DFT results

Formula & Space group & System & Functional & Remark & Result \\
\hline
MnNi2 & #11 & ε_[100] = +1.5%, uniaxial & MEAM (force field) & - & volume 11.5 Å³ per atom \\
NiW & #221 & - & HSE & - & theoretical bandgap 0.00 eV \\
Ba2CdO3 & #62 & - & r²SCAN & - & volume 18.2 Å³ per atom \\
Ba2MnO3 & #164 & - & SCAN & - & net spin moment 0.83 μB/atom \\
YFe2C6 & #162 & - & GGA-PBEsol & doubtful: the cell's symmetry or starting geometry may have kept it from a lower structure & formation energy from the elements 1.13 eV/atom \\
Ba2Sc2O5 & #12 & - & MACE-MPA-0 (machine-learned potential) & - & formation energy from the elements -3.23 eV/atom \\
HgCu2SbS4 & #121 & - & N12 & - & formation energy from the elements -0.11 eV/atom \\
GeSnC & #46 & - & r²SCAN & - & average DOS within approximately ±0.2 eV of the Fermi level 0.342 states/eV per atom \\
NbTaInC & #164 & in the unit cell of NbVInC & r²SCAN & - & bulk elastic modulus 245 GPa \\
SnZrO3 & Amm2 & - & AM05 & - & theoretical lowest direct bandgap 2.447 eV \\
Hf3ZrO8 & #121 & - & GGA-PBEsol & - & electron effective mass 0.82 m0 \\
HfMnRhGe & #216 & - & MS2 & - & theoretical lowest direct bandgap 0.902 eV \\